| Compound | Case | Theory | Remark | Result |
|---|---|---|---|---|
| near-interface V_Ga-3H complex at Al2SiO5 on GaN(0001) | 3.5 Å from the Al2SiO5/Ga-face GaN(0001) interface (interface 1), on the GaN side | HSE | one site in one model; includes a wider rearrangement of the stack; not checked against measurements | binding energy (positive if bound) relative to 3 free H atoms (charge +1 before and after) 12.48 eV |
| Si vacancy plus 3 H atoms near the interface of HfO2 on an Si(001) substrate | d = 3.1 Å into Si, interface 1: upper Si(001)/HfO2 | HSE | one site in one model; not checked against measurements | binding energy (positive if bound) relative to 3 free H atoms (charge -1 before and after) 8.72 eV; binding energy (positive if bound) relative to 3 free H atoms (Fermi level at the CBM of Si) 8.53 eV |